Computed values

amorphous SiO$_{2}$ with an amorphous HfO$_{2}$ overlayer, Si atom (bonded to 4 O at 1.60 to 1.64 Å; 7.4 Å from the defect's centre; 1.5 Å into the amorphous SiO2 from the other interface) at interstitial H (charge +1; 5.7 Å into the amorphous SiO2 from the interface) in a stack
functional: HSE06
remark: one small model of the interface
IAO partial charge on Si in the ground state: 1.82 e